crystal & space group & method & result \\
\hline
Na₃Cd₂SbO₆ & No. 12 & r²SCAN & second-order elastic constant C44 33.1 GPa; second-order elastic constant C55 40.8 GPa; second-order elastic constant C66 59.7 GPa; second-order elastic constant C15 9.5 GPa; second-order elastic constant C25 -5.9 GPa; second-order elastic constant C35 -0.4 GPa \\
CaPdAl5 & P4/mmm & r²SCAN & second-order elastic constant C11 181 GPa; second-order elastic constant C12 22.6 GPa; second-order elastic constant C13 42.8 GPa; second-order elastic constant C33 167 GPa; second-order elastic constant C44 61.5 GPa; second-order elastic constant C66 43.4 GPa \\
cesium iron oxide Cs₂FeO₄ & No. 62 & r²SCAN+U & second-order elastic constant C44 12.5 GPa; second-order elastic constant C55 13.1 GPa; second-order elastic constant C66 12.7 GPa \\
C₄H₁₀N₃O₅P & No. 2 & r²SCAN+rVV10 & second-order elastic constant C45 -1.0 GPa; second-order elastic constant C46 2.0 GPa; second-order elastic constant C56 -0.2 GPa \\
barium cerium copper sulfide Ba₂CeCu₂S₅ & No. 12 & r²SCAN & second-order elastic constant C11 80.1 GPa; second-order elastic constant C12 39.8 GPa; second-order elastic constant C13 41.2 GPa; second-order elastic constant C22 113 GPa; second-order elastic constant C23 24.1 GPa; second-order elastic constant C33 90.5 GPa \\
Cr3CoAs4 & P2/m & r²SCAN & second-order elastic constant C44 46.3 GPa; second-order elastic constant C55 92.7 GPa; second-order elastic constant C66 91.1 GPa; second-order elastic constant C15 0.8 GPa; second-order elastic constant C25 0.9 GPa; second-order elastic constant C35 -2.1 GPa \\
barium strontium tungsten oxide BaSrW₂O₈ & No. 119 & r²SCAN & second-order elastic constant C11 115 GPa; second-order elastic constant C12 21.1 GPa; second-order elastic constant C13 36.3 GPa; second-order elastic constant C33 140 GPa; second-order elastic constant C44 17.8 GPa; second-order elastic constant C66 2.6 GPa \\
V₂Mo intermetallic & No. 12 & r²SCAN & second-order elastic constant C11 317 GPa; second-order elastic constant C12 150 GPa; second-order elastic constant C13 179 GPa; second-order elastic constant C22 349 GPa; second-order elastic constant C23 159 GPa; second-order elastic constant C33 323 GPa \\